Simulation summary

formula, symmetry, system, method, result
NbIn2, P4/mmm, -, DFT-PBEsol, lowest optical phonon at the zone centre (negative if imaginary) 65.97 cm⁻¹; resistivity from phonons at 300 K (in the basal plane) 14.17 μΩ cm; resistivity from phonons at 300 K (along c) 67.23 μΩ cm; electron-phonon coupling constant λ 0.288; electrons' mean free path at 300 K 9.687 nm
CdI2-type HfS2, -, +1% uniaxial strain along [1-100], MACE-MPA-0+D3(BJ) (machine-learned potential), "energy relative to the unstrained cell 0.961 meV/atom; uniaxial stress, positive in tension 1.417 GPa"
K2SrZn2S4, C2/m, -, DFT-HSE06, lattice constant a 15.84 Å; lattice constant b 4.043 Å; lattice constant c 8.030 Å; density 3.010 g/cm³; mean distance to the nearest neighbour 2.614 Å; β of the conventional cell 114.3 °
Rb4MgP2, R-3m, -, DFT-HSE06, mean electron mass 0.25 m_e
SrZn2GaGe, I4mm, -, DFT-PBEsol, "resistivity times mean free path, ρλ (in the basal plane) 15.72 10⁻¹⁶ Ω m²; resistivity times mean free path, ρλ (along c) 26.79 10⁻¹⁶ Ω m²; Poisson's ratio (Hill average) 0.213; longitudinal speed of sound in a polycrystal 4.474 km/s; transverse speed of sound in a polycrystal 2.700 km/s; elastic Debye temperature 330.0 K"
Ga3AlO6, R-3, -, HSE06+BSE, refractive index at 589 nm with excitons 2.017
Li6SbAs, P-6m2, 1 + 1 superlattice, BEEF-vdW, hole mass (harmonic mean over directions) 0.421 m_e
Y4Al3GaO12, P-1, -, DFT-HSE06, highest zone-centre vibration of the computed cell 727.1 cm⁻¹; energy of mixing from YGaO3 and YAlO3 in the Pnma structure 4.461 meV/atom